Calculated properties

Task: estimate the r²SCAN result for a Zn atom (neighbours O at 1.90, 1.90, 1.97 and 2.12 Å; nearest metal Zn at 2.78 Å; 4.67 Å from the defect) at an O vacancy (charge +1; the missing O was bonded to 2 Ga and 1 Zn; nearest metals Ga at 2.3 Å, Zn at 2.7 Å, Ga at 3.2 Å, Ga at 3.3 Å and Zn at 3.5 Å) in amorphous InGaZnO4 (remark: not checked against measurements; a learned potential made the glass; the isotropic part lacks core polarization; this form is never the stable one in HSE06).
Answer: ⁶⁷Zn isotropic hf coupling -13.7 MHz, ⁶⁷Zn hyperfine coupling A_xx (smallest-magnitude principal value) -12.6 MHz, ⁶⁷Zn hyperfine coupling A_yy (intermediate-magnitude principal value) -13.1 MHz and principal value of A(⁶⁷Zn) with the largest magnitude -15.5 MHz